Simulation summary

We ran scalar-relativistic Hartree-Fock on an isolated pair of neutral Na and P atoms (lowest electronic state found, spin-unrestricted) (remark: unlike r2SCAN's) and found that its number of spin-up minus spin-down electrons with the atoms 0.15 Å apart is 0.00.
We ran DD-PBE0 on HSE06 geometries on a nearest-neighbor N_i–Sb_Si pair in Si (charge +1, spin 1/2, about Cs symmetry) (remark: sensitive to the k-mesh) and found that its total spin-up minus spin-down population of the N atoms is 0.02 electrons, its total spin-up minus spin-down population of the Sb atoms is 0.04 electrons and its total spin-up minus spin-down population of the Si atoms is 0.94 electrons.
When a Zn atom (bonded to 4 O; 2.51 Å from the defect) at interstitial H (charge +1; as a hydroxyl; nearest metals Zn at 2.4 Å, Zn at 2.5 Å, Zn at 2.5 Å, Zn at 2.5 Å and In at 2.6 Å) in a-InZnO (In:Zn = 1:3) is calculated with DFT-r2SCAN (remark: not checked against measurements; a learned potential made the glass; without the cell's charged background, about 0.2 eV higher per unit of positive charge; with the core hole its sign may differ), the initial-state chemical shift of the Zn 1s binding energy from its mean in the defect-free film is 0.20 eV and the initial-state ΔBE(Zn 1s) vs. the same atom without the defect is 0.12 eV.
When HCHO adsorbed on F-precovered Ir(111) with 13.6 F atoms per nm² (1.03 nm² cell) is calculated with RPBE//rev-vdW-DF2 (remark: the same calculation in rev-vdW-DF2 missed its lab check on clean surfaces), the adsorption energy, with more negative values meaning stronger binding is -0.78 eV.
We ran ωB97M-V//PBE0-D3(BJ) on gaseous Ir(C5Me5)(cod) (cod: 1,5-cyclooctadiene) and found that its ground-spin-state multiplicity is 1.
We ran RPA@PBEsol//r²SCAN+rVV10 on aniline adsorbed on α-cristobalite SiO2(101) with 4.9 single silanols per nm² (coverage 0.61 per nm², intact) (remark: the same calculation in CCSD(T)-corrected RPA+rSE missed its lab check) and found that its Ead (negative values indicate attraction to the surface) is -0.70 eV.
We ran HSE06 (relaxed in HSE06) on O_i in amorphous InGaZnO4 with a low mass density of 5.24 g/cm³ (at a site where it rests at charge 0 as a peroxide ion, with O bonded to Ga at 1.86 Å, In at 2.18 Å, and O bonded to Zn at 2.02 Å, In at 2.18 Å, Fermi level at the conduction band minimum, against ½O2) (remark: a learned potential made the glass; not checked against measurements, and a related check on crystals missed; one site in one model) and found that its ΔEf (charge 0) is 0.82 eV, its ΔEf (charge -1) is 0.27 eV and its ΔEf (charge -2) is -1.06 eV.
When the decomposition of surface-bound CoH(PF3) to surface-bound Co(PF3) and hydrogen adatom on Co(0001) is calculated with harmonic transition-state theory on optB88-vdW//rev-vdW-DF2 (remark: the same calculation in rev-vdW-DF2 missed its lab check on barriers; a ligand is bound by another atom than usual), the log₁₀ of the forward rate constant kf (s⁻¹) at 200 °C is 12.4, the log₁₀ of the forward rate constant kf (s⁻¹) at 300 °C is 12.6 and the log₁₀ of the forward rate constant kf (s⁻¹) at 400 °C is 12.7.
When the chlorine adatom layer on (010)-oriented ScSi with Sc/Si surface termination (axes chosen so that c < a < b) (1.16 nm² cell) is calculated with optB88-vdW//rev-vdW-DF2 (remark: not checked against measurements; the surface itself rearranges; the program warned about an electronic state), the average formation energy per adsorbate at a coverage of 8.6 nm⁻², relative to gas-phase Cl2 is -2.88 eV and the average formation energy per adsorbate at a coverage of 10.3 nm⁻², relative to gas-phase Cl2 is -2.65 eV.
We ran rev-vdW-DF2//r²SCAN+rVV10 on the reaction HF(g) → HF(surface, split or whole) on GaN(0001), with OH on three in four of the top Ga atoms and H2O on the rest, after adsorbing 3.8 HF per nm² (1.05 nm² cell) (remark: not checked against measurements; a rebuilt layer, which a real surface needn't reach; the polar slab has an unscreened field; the starting surface has a lower form) and found that its average reaction energy from zero to this coverage is -0.94 eV and its ΔEr averaged over the coverage interval starting at 1.9 nm⁻² and ending at this coverage is -0.80 eV.
When the reaction SiCl4(g) → SiCl3* + Cl* (dissociative adsorption) at the two atoms of one dimer (bare Ge and bare Ge) on H-terminated Si(001)-(2×1) except at the reaction site (2.36 nm² cell) is calculated with HSE06-D3(BJ)//r²SCAN+rVV10 (remark: not checked against measurements), the E_ads of the unreacted molecule (negative = bound) is -0.59 eV and the energy change on going from the separated reactants to the product is -2.08 eV.
We ran ωB97M-V//ωB97X-D3(BJ) on gaseous RuCpMe(CO)2 (name: dicarbonyl(cyclopentadienyl)(methyl)ruthenium) and found that its ΔE_relax (cation, neutral geometry → cation geometry) is -0.57 eV.
When tetrakis(tert-butoxo)hafnium adsorbed on amorphous MoO3 with 4.1 OH/nm² (model of the native oxide on Mo) (1.46 nm² cell) is calculated with r²SCAN+rVV10 (remark: one patch of a glass that a learned potential made), the nearest-neighbour distance from the molecule's Hf to surface O is 2.23 Å, the nearest-neighbour distance from the molecule's O to surface Mo is 2.16 Å, the nearest-neighbour distance from the molecule's O to surface H is 1.46 Å, the percentage elongation of the most stretched Hf-O bond of the adsorbate is 11 % and the adsorbate net charge from Bader analysis is 0.23 e.
We ran DFT-PBEsol on the symmetric [010] tilt grain boundary on the (102) plane in rutile TiO2 (remark: not checked against measurements; may depend on the cell's size) and found that its work of separation per unit area is 1.68 J/m2.
We ran DFT-PBEsol on wz-AlN:In,Lu with 8.33% In and 8.33% Lu as percentages of all cation sites (stress-free, one quasi-random Al40In4Lu4N48 cell, single domain) (remark: the same calculation in r2SCAN+rVV10 missed its lab check) and found that its piezoelectric strain constant d33 is 7.6 pm/V, its piezoelectric strain constant d31 is -3.2 pm/V, its piezoelectric strain constant d15 is -3.8 pm/V and its piezoelectric strain coefficient d33,f of a laterally clamped film, along c is 5.28 pm/V.
We ran ωB97M-V//ωB97X-D3(BJ) on dissociative ionization of gaseous WHF4 into WHF3 + F⁺ + 2 e⁻ by electron impact (remark: not checked against measurements) and found that its Eth (thermochemical, 0 K) is 22.31 eV.
We ran rev-vdW-DF2 on gaseous Ge3NH9 (SMILES [GeH3][N]([GeH3])[GeH3]) (from the crystal with space group P-1, 2 formula units per primitive cell, hypothetical packing copied from the Si analogue) and found that its electric dipole moment is 0.02 D, its lowest harmonic frequency ω_min is 39 cm^-1 and its mean Ge-N bond length is 1.855 Å.
We ran RPBE on rescaled r²SCAN geometries on a free-standing 0.57 nm thick (110) film of CuAl2 (space group I4/mcm, No. 140) (5 atomic layers, both faces Al-terminated and cut 1.35 Å above the next Al layer, with 4.9 H atoms/nm² adsorbed in an ordered layer on the top face, 300 K, current along [001]) (remark: not checked against measurements) and found that its ballistic conductance per unit width at E − EF = -0.2 eV is 3.26 G₀/nm, its ballistic conductance per unit width at E − EF = -0.1 eV is 4.40 G₀/nm, its ballistic conductance per unit width at E − EF = +0.1 eV is 5.05 G₀/nm and its ballistic conductance per unit width at E − EF = +0.2 eV is 4.28 G₀/nm.
We ran HSE06 on r²SCAN geometries on an In atom (bonded to 5 O at 2.08 to 2.19 Å) (the lower in coupling of 2 such) in amorphous In-Ga-Zn oxide (In:Ga:Zn = 10:1:1) (defect-free, quenched sample 4) (remark: such values missed their lab check, which had only other elements; a learned potential made the glass; the sign means little, as η is near 1) and found that its ¹¹⁵In C_Q is 200 MHz.
When Er on Ga's site in β-Ga2O3 (space group C2/m) (octahedral Ga site, neutral, 1e20 defects/cm³) is calculated with PBEsol (partly with r²SCAN force constants) + T-matrix and Boltzmann transport (remark: the same calculation in r2SCAN missed its lab check), the avg. phonon-defect scattering rate (ΔIFC only, f = 1.5 THz) is 2.1 ns⁻¹, the avg. phonon-defect scattering rate (ΔIFC only, f = 2 THz) is 14 ns⁻¹, the avg. phonon-defect scattering rate (ΔIFC only, f = 3 THz) is 62 ns⁻¹, the avg. phonon-defect scattering rate (ΔIFC only, f = 4 THz) is 54 ns⁻¹ and the avg. phonon-defect scattering rate (ΔIFC only, f = 6 THz) is 37 ns⁻¹.
We ran transition-state theory on rev-vdW-DF2//r²SCAN+rVV10 on the reaction [C5H7O2]* + Ru(tmm)(CO)3 → [C5H7O2]Ru(tmm)(CO)2* + CO (Ru(tmm)(CO)3 = tricarbonyl(trimethylenemethane)ruthenium) at a full inhibitor layer of acetylacetone (enol) (bound by Hacac → C5H7O2* + H*; 2.6 per nm²), less one molecule per cell, on bare C54-TiSi2(001) (1.57 nm² cell, gas at 10 Pa) (remark: not checked against measurements; an upper limit; assumes that the by-product leaves freely; from a constrained structure, not a true saddle; the final products' energy is unknown; the slab has a lower form; the top may be a constrained point on the way into the layer; with estimated vibrations) and found that its log10(net TOF / s⁻¹) at 150 °C, without competing reactions is -9.0, its log10(net TOF / s⁻¹) at 250 °C, without competing reactions is -5.9 and its log10(net TOF / s⁻¹) at 350 °C, without competing reactions is -5.3.
When the surface reaction Al(N(CH3)2)3(ads) + Ta(CH3)3Cl2(ads) → Al(N(CH3)2)3Cl(ads) + Ta(CH3)3Cl(ads) on Al-terminated Al3Ta(110) is calculated with optB88-vdW//rev-vdW-DF2 (remark: this method puts whole depositions too far uphill; an adsorbed state has a lower form, perhaps behind a barrier), the reaction energy relative to isolated adsorbed species, without coadsorbate interactions is -1.42 eV.
When Si-terminated IrSi(011) with one Si atom in the surface plane replaced by C (axes b < a < c) is calculated with rev-vdW-DF2, the perpendicular height of carbon measured from the outermost atoms of the clean surface is -0.28 Å, the shift of C from its lattice site is 0.52 Å, the shortest C–Ir distance is 2.03 Å, the QTAIM charge of C is -0.49 e and the maximal displacement magnitude among host atoms is 0.72 Å.
When an O atom (neighbours Ga at 1.87 Å (which has 4 O), Ga at 1.88 Å (4 O), Zn at 2.07 Å (4 O); 3.44 Å from the defect) at interstitial H (charge -1; as H on metal; nearest metals Zn at 1.6 Å, Ga at 2.4 Å, Zn at 2.8 Å, Zn at 2.9 Å and Zn at 3.0 Å) in amorphous oxide with a metal composition of In:Ga:Zn = 1:3:6 is calculated with r²SCAN ΔSCF (remark: not checked against measurements; a learned potential made the glass; usually not the lowest form at this charge; without the cell's charged background, about 0.2 eV higher per unit of positive charge), the core-electron binding energy shift ΔCEBE of O 1s from the O mean in the defect-free film is 0.38 eV.
We ran DFT-PBEsol on LiTaO3 (space group R3c, No. 161) (LiNbO3-type structure, in tension along [10-1-1], other stresses relaxed) and found that its tensile stress (true) at 10% extension is 9.97 GPa and its tensile stress (true) at 12.5% extension is 8.81 GPa.
When the band of the antisymmetric deformation of CH3 bonded to Si (mixed with the antisymmetric deformation of CH3 bonded to Ru and Si; 2 modes per cell) at the reacting site before the step Cl* + SiMe3* → SiMe3Cl (earlier: SiMe3Cl dissociates at its bond to Cl) on clean Ru(0001) surface (1.0 nm² cell) is calculated with r²SCAN+rVV10 (remark: such values missed their lab check in r2SCAN+rVV10), the harmonic wave number of the lowest-energy mode in the band is 1432 cm^-1 and the upper end of the band's harmonic frequency range is 1440 cm^-1.
When the Σ5 (001) twist grain boundary in fluorite CoSi2 is calculated with DFT-r2SCAN (remark: not checked against measurements; may include another fault beside the boundary; a lower structure may exist), the Griffith work of fracture to the crystal's plain, relaxed surfaces is 3.90 J/m2.
When the aqueous-phase reaction of HF2⁻ with Si(SiH3)F2-SiH3 (Si cluster model) that breaks the Si-Si bond (3 further explicit waters, etchant at 1 mol/L, associative path) is calculated with DLPNO-CCSD(T)/CBS//B3LYP-D4 plus ωB97M-V/SMD solvation (remark: this method missed its lab check), the maximum Gibbs energy rise from the reactants or any minimum to a later transition state at 25 °C is 72.8 kJ/mol and the base-10 logarithm of the per-bond Eyring rate in s⁻¹ at 25 °C and an etchant concentration of 1 mol L⁻¹ is 0.0.
We ran rev-vdW-DF2 on TiN(111) with 1 ML O on the next N sites, H on 1/3 of the O, and adsorbed HF (coverage 1.08 per nm², intact) (remark: not checked against measurements; an idealized termination) and found that its Ead (negative values indicate attraction to the surface) is -0.62 eV.
When a surface F atom (bonded to Al; 0.4 Å above the adsorbate-free surface's top heavy atom) beside intact adsorbed ClF3 on amorphous Al2O3 surface with F at an areal density of 7.2 atoms/nm² (coverage 0.90 per nm²) is calculated with r²SCAN on r²SCAN+rVV10 geometries (remark: one small patch, and a learned potential made the glass; the surface is metastable, as it has a lower form; partly dissociated, with a bond stretched by over 18%; a bond of the surface opens), the ground-state partial charge on F from Bader analysis is -0.76 e and the Bader charge on core-ionised F, counting the hole's positive charge is -0.01 e.
When a wurtzite AlN(0001) capacitor with short-circuited Rh(110) electrodes (8 cation planes thick, fcc Rh strained to fit the film, abrupt single-domain model, at the interface that the polarization points away from) is calculated with r²SCAN+rVV10 (remark: not checked against measurements), the number of contacts per unit area between film N and electrode Rh atoms is 12.0 per nm², the d_min(N_film–Rh_electrode) is 2.03 Å, the ⟨d⟩ of N(film)–Rh(electrode) contacts is 2.14 Å, the number of contacts per unit area between film Al and electrode Rh atoms is 19.2 per nm², the d_min(Al_film–Rh_electrode) is 2.60 Å and the ⟨d⟩ of Al(film)–Rh(electrode) contacts is 2.94 Å.
We ran scalar-relativistic r²SCAN on an isolated pair of neutral Ar and Ta atoms (lowest electronic state found, head-on collision, by centre-of-mass energy) (remark: not checked against measurements; lacks spin-orbit coupling, which matters here) and found that its distance of closest approach at 1 eV is 2.236 Å, its distance of closest approach at 3 eV is 1.962 Å, its distance of closest approach at 10 eV is 1.667 Å, its distance of closest approach at 30 eV is 1.386 Å and its distance of closest approach at 100 eV is 1.083 Å.